- HfF4 (100) surface, ligand transfer F* + Al(CH3)3 → CH3* + AlF(CH3)2, which hands CH3 to a top Hf atom (originally bonded to 6 F; already with 2 CH3 in place of as many F), 1.52 nm² cell: r2SCAN+rVV10 (remark: the saddle covers only part of the step; the saddle may be that of another motion) Bader charge of the reacting Hf atom in the activated complex 2.50 e, Bader charge of the reacting F atom in the activated complex -0.76 e, Bader charge of the reacting Al atom in the activated complex 2.40 e, Bader charge of the reacting C atom in the activated complex -0.38 e